DFT results

(Zn, Te) co-doped GaAs–25% AlAs (10^18.6 cm⁻³ Zn, 10^17.55 cm⁻³ Te) annealed at 400 °C after growth at 400 °C in 10^−1 bar of hydrogen at anion share 1 was studied in VASP (PBEsol) (remark: in holes, at the solubility limit), where its log10 of the doping limit per cm³ equals 19.86.
Within r2SCAN meta-GGA, the (110) surface of LaAlSi (space group I41md) is found to have a surface energy of 1.1 J/m2.
polycrystalline Cu containing 0.12% In (grain size 200 nm, Σ5(100) twist boundaries) was studied in GGA-PBE, where its activation energy of the metal in the covered boundary equals 1.04 eV and its segregation energy equals -0.752 eV.
Within r²SCAN+rVV10, ScAl$_2$Te$_4$ (space group R$\bar{3}$m) is found to have a largest atomic moment of 0.05 μB, a magnetisation of 0.01 T and a size of the spin polarisation at Fermi level of 10 %.
Within GGA-PBE, H in Pd (8 ppm vacancies, 135°C, +1.2 GPa) (remark: positive pressure is hydrostatic tension) is found to have a migration barrier of 0.241 eV and a trap's binding energy of 0.146 eV.
Within r²SCAN+rVV10, pyrochlore LHO (space group Fd$\bar{3}$m) is found to have a density of 8.00 g/cm³, an energy above competing phases of -72 meV/atom and a cohesive energy of 7.70 eV/atom. Measurements on it find a density of 7.84 g/cm³ (pyrochlore).
Within GGA-PBE, SrLaPt (space group Cmcm) is found to have a formation energy of -0.7 eV/atom.
ReAlSi (space group Cmcm) was studied in r2SCAN meta-GGA, where its formation energy equals -0.5 eV/atom.
Within GGA-PBE, a (01$\bar{1}$2)-oriented surface of zeta′-Au$_5$Sn is found to have a work function of 4.9 eV.
CaMg2Al6O12 (space group P-6) was studied in r²SCAN+U, scaled to measurement, where its energy of Mn²⁺'s emission from r2SCAN+U equals 1.60 eV.
Within r²SCAN+rVV10, ThAsS (space group P4/nmm) is found to have a formation energy of -1.8 eV/atom.
Si: the Si(001) surface with 6 O added, structure f8ee33 was studied in r2SCAN meta-GGA, where its energy from the start equals -0.78 eV.
Within r2SCAN meta-GGA, Rb$_2$PdCd$_6$ (space group C2/m) is found to have a density of 4.95 g/cm³, an energy above competing phases of 61 meV/atom, a cohesive energy of 1.45 eV/atom and a states at Fermi level of 0.39 per eV per atom.
Sr$_2$InTaO$_6$ (space group P2$_1$/c) was studied in r2SCAN meta-GGA, where its electronic permittivity by r2SCAN equals 4.12.
Within r2SCAN meta-GGA, ZrTiO$_2$ (space group P$\bar{6}$) is found to have a bulk modulus of 214 GPa.
full-Heusler YPd$_2$Pb was studied in r2SCAN meta-GGA, where its formation energy equals -0.7 eV/atom.
Within r2SCAN meta-GGA, Y$_2$ZnO$_3$S (space group P6$_3$mc) is found to have a magnetic moment of 0.0 μB/atom.
Li$_3$La$_2$P$_3$ (space group R$\bar{3}$m) was studied in r2SCAN meta-GGA, where its volume equals 20 Å³/atom.
MoTe$_2$:Sb ([Sb] = 10^18.4 cm⁻³, growth temperature 650 °C, anion share 0.3) was studied in VASP (PBEsol), where its log10 of the holes per cm³ equals 17.79, its acceptor level equals 0.147 eV and its supersaturation equals -0.181 eV.
CsBS2 (space group P-6m2) was studied in r2SCAN meta-GGA, where its volume equals 34 Å³/atom.
K$_2$SnTe$_2$ (space group Pnma) was studied in r²SCAN+rVV10, where its calculated band gap equals 1.2 eV.
Cs2S (space group Fm-3m) was studied in r²SCAN+rVV10, where its density equals 3.76 g/cm³, its energy above competing phases equals 15 meV/atom and its cohesive energy equals 2.81 eV/atom. Measurements on Cs2S (Pnma) find a density of 4.19 g/cm³ (direct density measurement) and a cohesive energy of 2.74 eV per atom (heats of formation).
Ir$_6$Ga$_2$B (space group Fm$\bar{3}$m) was studied in r2SCAN meta-GGA, where its magnetic moment equals 0.0 μB/atom.
Within DD-r²SCANH, potassium dihydrogen orthovanadate (KVO$_2$(OH)$_2$) (space group Fdd2) is found to have a calculated band gap of 7.8 eV.
LiMgAuSn (space group F-43m) was studied in r2SCAN meta-GGA, where its density equals 7.92 g/cm³, its energy above competing phases equals 71 meV/atom, its cohesive energy equals 2.91 eV/atom and its states at Fermi level equals 0.13 per eV per atom.
Within r2SCAN meta-GGA, Rb$_3$NaW$_2$O$_8$ (space group P$\bar{3}$m1) is found to have a calculated least direct gap of 5.62 eV.
Ba5Te2O11 (space group Immm) was studied in r²SCAN+rVV10, where its formation energy equals -2.4 eV/atom.
triclinic Ge2TeSeS2 (space group P1) was studied in r²SCAN+rVV10, where its magnetic moment equals 0.0 μB/atom.
Within VASP (PBEsol), InP:Cd ([Cd] = 8×10¹⁶ cm⁻³, ε = +0.1%) (remark: the next with an even envelope) is found to have a splitting to the next level of 3.80 meV.
Within r²SCAN+rVV10, K$_2$Ag$_2$Ca$_3$Br$_{10}$ (space group C2/m) is found to have a density of 4.00 g/cm³, an energy above competing phases of 17 meV/atom and a cohesive energy of 3.53 eV/atom.
Within VASP (PBEsol, Makov-Payne), fourfold vacancy beside Zr and Al in HfO2 at Δμ(O) = −2 eV is found to have a depth of the first electron of 1.08 eV, a relaxation energy of the first electron of 1.15 eV and a correlation energy U of 0.240 eV.
A (103)-oriented surface of BaAg$_2$Al$_2$ (space group I4/mmm) was studied in GGA-PBE, where its work function equals 3.3 eV.